DFT results

OH⁻-mediated Si–N bond scission in the SiCN model cluster Si(CH3)(NH2)2-NHSiH3 in water, 3 additional explicit H₂O, etchant at 1 mol L⁻¹, associative reaction path; PBE0-D3(BJ)/SMD//B3LYP-D4 (remark: this method missed its lab check; ωB97M-V's Si-N barriers are far below those from measured etch rates); Gibbs energy barrier at 25 °C (largest rise from the reactants or any minimum reached first) 71.2 kJ/mol; log10 of the Eyring rate per bond in s⁻¹ (25 °C, 1 mol/L of etchant) 0.3
the aqueous cleavage of the Si-C bond of SiF3-CH(SiH3)2 (a cluster model of SiC or SiCO) by water, 3 further explicit waters, in pure water, associative path; ωB97M-V/C-PCM//B3LYP-D4 (remark: this method missed its lab check); Gibbs energy barrier at 25 °C (largest rise from the reactants or any minimum reached first) 154.0 kJ/mol; log10 of the Eyring rate per bond in s⁻¹ (25 °C, in pure water) -14.2
hydrolysis of the Si-Si bond in SiH(SiH3)F-SiH3 (a cluster model of silicon) in aqueous solution, 3 additional explicit water molecules, pure water, associative pathway, not the lowest one found; DLPNO-CCSD(T)/CBS//B3LYP-D4 plus ωB97M-V/SMD solvation (remark: this method missed its lab check); Gibbs energy barrier at 25 °C (largest rise from the reactants or any minimum reached first) 111.5 kJ/mol
the aqueous cleavage of the Si-C bond of Si(OH)F2-CH3 (a cluster model of a low-k organosilicate) by HF2⁻, 3 further explicit waters, etchant at 1 mol/L, an alternative to the lowest path found, associative path; LC-ωPBE-D3(BJ)/SMD//B3LYP-D4 (remark: this method missed its lab check); Gibbs energy barrier at 25 °C (largest rise from the reactants or any minimum reached first) 144.2 kJ/mol
the aqueous cleavage of the Si-N bond of Si(NH2)F2-NH2 (a cluster model of silicon nitride) by HF with H3O⁺, 3 further explicit waters, etchant at 1 mol/L, its parts already together, associative path; LC-ωPBE-D3(BJ)/SMD//B3LYP-D4 (remark: this method missed its lab check; ωB97M-V's Si-N barriers are far below those from measured etch rates); Gibbs energy barrier at 25 °C (largest rise from the reactants or any minimum reached first) 81.3 kJ/mol; log10 of the Eyring rate per bond in s⁻¹ (25 °C, 1 mol/L of preassociated etchant) -1.5
water-induced Si–Ge bond scission in aqueous SiH2(GeH3)-GeH3 (a molecular model of SiGe), direct mechanism in pure water, no adduct, 3 extra explicit H2O, alternative to the lowest-energy path found; PBE0-D3(BJ)/SMD//B3LYP-D4 (remark: this method missed its lab check; rough, as a constrained structure stands in for a saddle; ωB97M-V's barriers for Ge and SiGe are far above those from measured etch rates); Gibbs energy barrier at 25 °C (largest rise from the reactants or any minimum reached first) 123.4 kJ/mol
aqueous silicon–hydrogen bond oxidation in the Si(GeH3)(SiH3)2–H cluster model of SiGe with H2O2 as the oxidant, 3 additional explicit water molecules, 1 M etchant, single-step oxidation; ωB97M-V/C-PCM//B3LYP-D4 (remark: this method missed its lab check; B3LYP-D4 and ωB97M-V disagree, so the saddle may be misplaced; probably too high, as this functional overestimates saddles with a long O-O bond); Gibbs energy barrier at 25 °C (largest rise from the reactants or any minimum reached first) 189.0 kJ/mol; log10 of the Eyring rate per bond in s⁻¹ (25 °C, 1 mol/L of etchant) -20.3
the aqueous cleavage of the Ge-Si bond of Ge(OSiH3)3-SiH3 (a cluster model of SiGe under its native oxide) by HF2⁻, 3 further explicit waters, etchant at 1 mol/L, an alternative to the lowest path found, associative path; LC-ωPBE-D3(BJ)/SMD//B3LYP-D4 (remark: this method missed its lab check; ωB97M-V's barriers for Ge and SiGe are far above those from measured etch rates); Gibbs energy barrier at 25 °C (largest rise from the reactants or any minimum reached first) 188.1 kJ/mol
silicon nitride wet-etch step in which aqueous HF with HCl breaks the Si-N bond of the model cluster Si(OH)3-NH2, extra explicit H2O: 3, etchant: 1 mol/L, preassociated, mechanism: associative; ωB97M-V/C-PCM//B3LYP-D4 (remark: this method missed its lab check; ωB97M-V's Si-N barriers are far below those from measured etch rates); Gibbs energy barrier at 25 °C (largest rise from the reactants or any minimum reached first, even off the path) 19.8 kJ/mol; log10 of the Eyring rate per bond in s⁻¹ (25 °C, 1 mol/L of preassociated etchant) 9.3
aqueous Si(SiH3)2F-H + OH⁻ reaction (Si-H cleavage, Si cluster model), 3 additional explicit H₂O, etchant at 1 mol L⁻¹, associative reaction path; DLPNO-CCSD(T)/CBS//B3LYP-D4 plus ωB97M-V/SMD solvation (remark: this method missed its lab check); Gibbs energy barrier at 25 °C (largest rise from the reactants or any minimum reached first) 53.7 kJ/mol; log10 of the Eyring rate per bond in s⁻¹ (25 °C, 1 mol/L of etchant) 3.4
the aqueous cleavage of the Ge-O bond of Ge(OH)3-OSi(OH)3 (a cluster model of SiGe's oxide) by H3PO4, 3 further explicit waters, etchant at 1 mol/L, an alternative to the lowest path found, associative path; LC-ωPBE-D3(BJ)/SMD//B3LYP-D4 (remark: this method missed its lab check); Gibbs energy barrier at 25 °C (largest rise from the reactants or any minimum reached first) 40.1 kJ/mol
Ga–O bond cleavage in Ga(OH)2(H2O)-OGa(OH)2(H2O) (a cluster model of Ga2O3) by HF in aqueous solution, 3 additional explicit H₂O, etchant at 1 mol L⁻¹, path starting with binding of the new group at the metal center; ωB97M-V/SMD//B3LYP-D4 (remark: this method missed its lab check; the metal has fewer neighbors than in many solids, so may react far more easily than its film; the metal may hold too few waters; ωB97M-V's barriers on metals are below measured ones; forms with a further bridge, which can be much lower, were left out); Gibbs energy barrier at 25 °C (largest rise from the reactants or any minimum reached first) 30.9 kJ/mol; log10 of the Eyring rate per bond in s⁻¹ (25 °C, 1 mol/L of etchant) 7.4